According to DFT-PBEsol, lithium magnesium nitride (LiMgN) (No. 216) has a formation energy of -0.7 eV per atom. According to DFT (r2SCAN), niobium tungsten silicide (NbWSi₄) (No. 65) has a formation energy of -0.4 eV per atom. According to DFT (r2SCAN), TiWMoAl5 (P4/mmm) (remark: doubtful: it includes the strain energy of another functional's geometry) has a formation energy of -0.2 eV per atom. According to AM05, cadmium iridium silicide (CdIrSi₃) (No. 107) has a formation energy of -0.2 eV per atom. According to PET-OMAD-S (machine-learned potential), Al3PSb2 (P3m1) has a formation energy of -0.2 eV per atom. According to PET-OMat-S (machine-learned potential), zinc copper germanide (ZnCu₂Ge) (No. 225) has a formation energy of 0.1 eV per atom. According to WC, vanadium molybdenum carbide (VMoC) (No. 156) (remark: doubtful: it includes the strain energy of another functional's geometry) has a formation energy of -0.4 eV per atom. At the DFT-PBE level, niobium tungsten germanide (NbWGe₄) (No. 123) shows a formation energy of -0.1 eV per atom. At the DFT (r2SCAN) level, TaSiC₂ (No. 115) shows a formation energy of -0.1 eV per atom. At the DFT-PBEsol level, hafnium titanium nitride (HfTi₃N₂) (No. 38) shows a formation energy of -1.4 eV per atom. At the PET-OMAD-S (machine-learned potential) level, scandium indium nitride (ScInN₂) (No. 123) shows a formation energy of -0.9 eV per atom. According to r²SCAN+SOC, RuIrGeV (P4mm) has a formation energy of -0.2 eV per atom. According to r²SCAN+D3(BJ), LiSnP (P4/nmm) (remark: doubtful: it includes the strain energy of another functional's geometry) has a formation energy of -0.1 eV per atom. At the DFT (r2SCAN) level, Nb₂CSn MAX phase shows a formation energy of -0.5 eV per atom. At the PET-OMat-S (machine-learned potential) level, hafnium zirconium titanium nitride (HfZrTi₂N₄) (No. 123) shows a formation energy of -1.8 eV per atom. At the vdW-DF-C09 level, NaAsCO (No. 160) (remark: doubtful: it relaxed to a cell whose proportions differ from the given one's by over 8%) shows a formation energy of -0.3 eV per atom. According to PET-OMat-S (machine-learned potential), intermetallic PdNiSn₂ (No. 164) has a formation energy of -0.4 eV per atom. According to DFT (LDA), InBNAs (No. 160) has a formation energy of -0.2 eV per atom. At the PET-OMat-S (machine-learned potential) level, zirconium titanium carbide (ZrTiC₂) (No. 123) (SL with (m, n) = (1, 1)) shows a formation energy of -0.8 eV per atom. At the optB88-vdW level, tungsten silicide (WSi) (No. 221) shows a formation energy of 0.3 eV per atom. According to SevenNet-0 (machine-learned potential), intermetallic NiCuAl (No. 156) has a formation energy of -0.2 eV per atom. According to MACE-MPA-0 (machine-learned potential), TiAgCuRu (P4mm) has a formation energy of -0.1 eV per atom. According to DFT (r2SCAN), HfSiC₂ (No. 160) (remark: doubtful: it includes the strain energy of another functional's geometry) has a formation energy of -0.1 eV per atom. According to DFT (r2SCAN), vanadium niobium nitride (VNbN₂) (No. 187) has a formation energy of -1.2 eV per atom. At the DFT-PBEsol level, La4Sb3P (Pm-3m) shows a formation energy of -1.3 eV per atom. At the DFT-PBEsol level, tungsten vanadium silicide (WVSi₄) (No. 123) shows a formation energy of -0.5 eV per atom. According to MACE-MPA-0 (machine-learned potential), Ti₂CAs (No. 166) has a formation energy of -0.9 eV per atom. At the PET-OMAD-S (machine-learned potential) level, intermetallic MgAgBi (No. 216) shows a formation energy of -0.2 eV per atom. At the DFT-PBE level, MgLaBN (No. 129) shows a formation energy of -0.7 eV per atom. At the SCAN level, GeSi3 (R3m) shows a formation energy of 0.0 eV per atom. Experimentally, Ta2Si (I4/mcm) has a formation enthalpy of -126.4 kJ/mol (tetragonal). At the DFT (r2SCAN) level, tantalum silicide (Ta₂Si) (No. 140) shows a formation energy of -0.6 eV per atom. At the DFT-PBEsol level, AuAg2In (P-3m1) shows a formation energy of 0.0 eV per atom.